Calculated properties

Co4Si5 (P21/m), substitutional Ir impurity at the Co site (Ir_Co) (site 2 of 4), 1 in 16 / r²SCAN / ΔE_sub: -0.9 eV
NbW3Si8 (P4/mmm), neutral Si vacancy (site 4 of 4), 48-atom cell, from the pure elements / r²SCAN / energy of formation: 2.8 eV
Ti2GaC (R3m) / PBEsol / electronic DOS in a window of about ±0.4 eV centered on the Fermi energy: 0.417 states/eV per atom
MgCN2 (P63/mmc), (11-20) surface, 6.5 Å film / HSE06 / calculated VBM–CBM gap: 4.6 eV
ThSe (thorium monoselenide), (110) slab, about 10 Å thick, with La for the outermost Th / PBEsol / electronic DOS in a window of about ±0.2 eV centered on the Fermi energy: 0.737 states/eV per atom
HfTa2VC3 (R3m), neutral Hf-on-vanadium antisite (Hf_V), 28-atom cell / HSE06 / electronic DOS in a window of about ±0.4 eV centered on the Fermi energy: 0.385 states/eV per atom
ordered GaP0.2Sb0.8 (I-4), neutral Sb-on-P antisite (Sb_P), 40-atom cell, from the pure elements / PET-OMat-S (machine-learned potential) / energy of formation: 0.5 eV
Pt3Te2 (R32), (0001) surface, 10.6 Å film / r²SCAN / workfunction: 5.2 eV
Cs2SrMgBi2 (P-4m2), neutral native Bi interstitial (Bi_i), 24-atom cell / HISS / calculated largest gap near E_F: 0.439 eV / calculated energy gap between occupied and unoccupied states: 0.357 eV / net spin magnetic moment per cell: 1 μB / largest local magnetic moment (spin contribution): 0.199 μB
Nb2Pt3S6Se4 (P3m1) / optB88-vdW / electronic DOS in a window of about ±0.4 eV centered on the Fermi energy: 0.309 states/eV per atom
ordered Hf0.5Ti0.5Al (P4/mmm), substitutional Zr impurity at the Hf site (Zr_Hf), 1 in 8 / HSE06 / electronic DOS in a window of about ±0.4 eV centered on the Fermi energy: 0.558 states/eV per atom
SrPb2SnO (P4/mmm) / LDA (remark: doubtful: the cell and its end members may not have kept one structure) / energy relative to the composition-weighted average of Sr3SnO and Pb3SnO in their Pm-3m forms: -98.82 meV per atom
SrAg3Ga2 (P-1) / SOGGA / electronic DOS in a window of about ±0.4 eV centered on the Fermi energy: 0.442 states/eV per atom
TiTaAl (P63/mmc) / r²SCAN / enthalpy of formation: -0.4 eV/atom
Hf2CN (P4/nmm), (110) surface, 6.8 Å film / r²SCAN / electronic DOS in a window of about ±0.2 eV centered on the Fermi energy: 0.199 states/eV per atom
ordered In0.4Al0.6P0.4As0.6 (C2), (100) surface, 18.2 Å film / TM (remark: doubtful: it includes the strain energy of another functional's geometry) / γ_surf: 1.1 J/m²
CrMn2C (Cmcm), (110) surface, 5.1 Å film / PBEsol (remark: doubtful) / magnetic moment per atom: 0.7 μ_B/atom
Zr3Ti2C4N (Imm2) / PBEsol / enthalpy of formation: -1.1 eV/atom
ordered Ta1.75Nb0.25Au (I4mm) / PBEsol / enthalpy of formation: -0.1 eV/atom
In4Ga3Te6Se (P-1), neutral Se-on-In antisite (Se_In) (next to 1 Se and 5 Te), 28-atom cell / r²SCAN / electronic DOS in a window of about ±0.4 eV centered on the Fermi energy: 0.378 states/eV per atom
Rb5RaK4Cu2Sb4 (Cm), close pair / PBEsol / d_min(Ra–Ra): 4.024 Å
Mg4La2IrRh (Amm2), (010) surface, 8.3 Å film / optB88-vdW / electronic DOS in a window of about ±0.2 eV centered on the Fermi energy: 0.710 states/eV per atom
RuRhNi2 (I-4m2), (100) surface, 3.6 Å film / HSE06 (remark: doubtful: it includes the strain energy of another functional's geometry) / γ_surf: 2.6 J/m²
ordered LiCu3Zr0.5Ti0.5Te4 (F-43m) / r²SCAN / mean atomic volume: 26 A^3/atom
BaSeS (Cmcm), neutral Ba monovacancy (V_Ba), 30-atom cell, from the pure elements / r²SCAN+D3(BJ) / energy of formation: 6.2 eV
Ti5IrGa2 (I4/mmm) / LDA / electronic DOS in a window of about ±0.4 eV centered on the Fermi energy: 0.882 states/eV per atom
AuTlSb (Pna21), neutral Tl-on-Sb antisite (Tl_Sb) (site 2 of 2), 24-atom cell / PBEsol / electronic DOS in a window of about ±0.4 eV centered on the Fermi energy: 0.359 states/eV per atom
NbWSi2C4 (P3m1) / r²SCAN+SOC / electronic DOS in a window of about ±0.2 eV centered on the Fermi energy: 0.332 states/eV per atom
Mg2RhAu (P4/mmm) / r²SCAN+D3(BJ)-ATM / mean atomic volume: 16 A^3/atom
Mg4Pd5Cu (P4/mmm), substitutional Pt impurity at the Pd site (Pt_Pd) (next to 4 Cu, 4 Mg and 6 Pd), 1 in 20 / r²SCAN / electronic DOS in a window of about ±0.4 eV centered on the Fermi energy: 0.289 states/eV per atom
Co3Si (Pmmn), (100) surface, 7.9 Å film / HSEsol (remark: doubtful: it includes the strain energy of another functional's geometry) / γ_surf: 1.4 J/m²
La2AgAu (Pmn21) / r²SCAN / enthalpy of formation: -0.6 eV/atom